Simulation summary

| Crystal | Case | Theory | Remark | Change in standard Gibbs free energy at 25 °C [kJ mol⁻¹] |
|---|---|---|---|---|
| aqueous conversion of [Ru(C2O4)2(H2O)2]²⁻ (octahedral, singlet, ligand bound by 4 carboxyl O) to [Ru(C2O4)2(H2O)3]²⁻ (octahedral, singlet, ligand bound by 3 carboxyl O) | balanced by liquid water; ligand, in any protonation state: oxalate | PBE0-D3(BJ)/SMD//B3LYP-D4 with no outer waters | not checked against measurements | 26.1 |
| aqueous conversion of [Fe(C2H7NO)(OH)(H2O)2]⁺ (distorted trigonal bipyramidal, quintet, ligand bound by 1 alcohol OH and 1 amine N, protonated at coordinated alcohol O) to [Fe(C2H7NO)(OH)(H2O)3]⁺ (trigonal bipyramidal, quintet, ligand bound by 1 amine N, protonated at alcohol O) | balanced by liquid water; ligand, in any protonation state: ethanolamine | ωB97M-V/SMD//B3LYP-D4 with no outer waters | not checked against measurements | 13.5 |
| aqueous conversion of [Ge(H3SiO4)2(OH)3]⁻ (trigonal bipyramidal, singlet, ligand bound by 2 O, protonated at O ×6) to [Ge(H2SiO4)(H3SiO4)(OH)2]⁻ (tetrahedral, singlet, ligand bound by 2 O, protonated at O ×5) | balanced by liquid water; ligand, in any protonation state: silicate | r2SCAN-D4/SMD//B3LYP-D4 with no outer waters | not checked against measurements | 6.1 |
| the aqueous conversion of [Ce(C2H3O2)3(H2O)4] (tricapped trigonal prismatic, doublet, ligand bound by 5 carboxyl O) to [Ce(C2H3O2)3(H2O)5] (capped square antiprismatic, doublet, ligand bound by 4 carboxyl O) | balanced by liquid water; ligand, in any protonation state: acetate | ωB97M-V/SMD//B3LYP-D4 with 12 explicit outer waters and a learned potential's vibrations | not checked against measurements; unsure by about 10 kJ/mol | 12.0 |
| the aqueous conversion of [MoO(HPO4)(H2O)4] (distorted octahedral, singlet, ligand bound by 1 phosphoryl O, protonated at phosphoryl O) to [Mo(HPO4)(OH)2(H2O)3] (octahedral, triplet, ligand bound by 1 phosphoryl O, protonated at phosphoryl O) | balanced by liquid water; ligand, in any protonation state: phosphate | r2SCAN-D4/SMD//B3LYP-D4 with no outer waters | not checked against measurements | -37.3 |